According to MACE-MPA-0 (machine-learned potential), Mn$_2$AlB$_2$ MAB phase ((001) plane strained biaxially by +3%, remaining dimensions unchanged) (remark: without LO-TO splitting) has a highest Γ-point phonon frequency of 734 1/cm.
At the r²SCAN level, BaNi3Ag2 (space group P6/mmm) (remark: without LO-TO splitting) shows a highest Γ-point phonon frequency of 236 1/cm.
According to PET-OMAD-S (machine-learned potential), the W-Ni compound WNi$_2$ (space group Immm) (remark: without LO-TO splitting) has a highest Γ-point phonon frequency of 263 1/cm.
At the HSE06 level, PtRh2Cd (space group Cmmm) (remark: without LO-TO splitting) shows a highest Γ-point phonon frequency of 241 1/cm.
According to LC-ωPBE, Ga$_4$PAs$_2$Sb (space group I$\bar{4}$) (-3% [110] uniaxial strain, lateral dimensions fixed) (remark: without LO-TO splitting) has a highest Γ-point phonon frequency of 399 1/cm.
According to PBEsol, K$_2$BiOF$_5$ (space group I4mm) (remark: without LO-TO splitting) has a highest Γ-point phonon frequency of 667 1/cm.
At the PBEsol level, BaAl$_2$Se$_4$ (barium aluminum selenide) (space group Cccm) (remark: without LO-TO splitting) shows a highest Γ-point phonon frequency of 425 1/cm.
At the HSE06 level, BaIrGe (barium iridium germanide) (space group P4/nmm) (+3% (001) biaxial strain) (remark: doubtful: it relaxed to a cell whose proportions differ from the given one's by over 8%; without LO-TO splitting) shows a highest Γ-point phonon frequency of 225 1/cm.
At the HSE03 level, Fr2AgGaF6 (space group Fm-3m) (remark: without LO-TO splitting) shows a highest Γ-point phonon frequency of 497 1/cm.
At the PET-OMAD-S (machine-learned potential) level, CaAsN (space group P2$_1$/m) (remark: without LO-TO splitting) shows a highest Γ-point phonon frequency of 746 1/cm.
At the PBEsol level, Sn3Ge2Si3 (space group P3m1) (at 1 GPa) (remark: without LO-TO splitting) shows a highest Γ-point phonon frequency of 370 1/cm.
According to r²SCAN, Sc$_4$Ta$_4$Sn$_3$Ge (scandium tantalum tin germanide) (space group I4mm) (remark: without LO-TO splitting) has a highest Γ-point phonon frequency of 253 1/cm.
According to r²SCAN+D3(BJ), C$_3$BrN (space group P2$_1$/m) (remark: without LO-TO splitting) has a highest Γ-point phonon frequency of 2308 1/cm.
At the PBEsol level, SrMg3La2 (space group P4/mmm) (remark: without LO-TO splitting) shows a highest Γ-point phonon frequency of 203 1/cm.
According to PET-MAD-S 1.6 (machine-learned potential), Hf4AuGa (space group I422) (remark: without LO-TO splitting) has a highest Γ-point phonon frequency of 236 1/cm.
According to r²SCAN, Zr3Si4C7 (space group R3m) (remark: without LO-TO splitting) has a highest Γ-point phonon frequency of 858 1/cm.
At the r²SCAN level, the Ca-Ag-Sn compound CaAg$_2$Sn$_3$ (space group P6/mmm) (remark: without LO-TO splitting) shows a highest Γ-point phonon frequency of 166 1/cm.
At the r²SCAN level, stannite-type Cu$_2$CoSnS$_4$ (remark: not the ground state; without LO-TO splitting) shows a highest Γ-point phonon frequency of 343 1/cm.
At the r²SCAN level, the Cs-Mg-Bi compound CsMg$_4$Bi$_3$ (space group P4/mmm) (remark: without LO-TO splitting) shows a highest Γ-point phonon frequency of 260 1/cm.
According to r²SCAN, FeCu$_4$S$_4$ (iron copper sulfide) (space group I$\bar{4}$2m) (uniaxial [001] strain of +3%) (remark: without LO-TO splitting) has a highest Γ-point phonon frequency of 362 1/cm.
According to HSE06, the Nb-Ag-Au compound NbAg$_2$Au (space group I4/mmm) (remark: without LO-TO splitting) has a highest Γ-point phonon frequency of 201 1/cm.
According to HSE06, TaWCu2 (space group Pm) (remark: without LO-TO splitting) has a highest Γ-point phonon frequency of 255 1/cm.
At the PBEsol level, Hf$_4$CO (space group P2/m) (remark: without LO-TO splitting) shows a highest Γ-point phonon frequency of 592 1/cm.
At the HSE06 level, the In-Zn compound In$_7$Zn$_2$ (space group P$\bar{3}$1m) (remark: without LO-TO splitting) shows a highest Γ-point phonon frequency of 130 1/cm.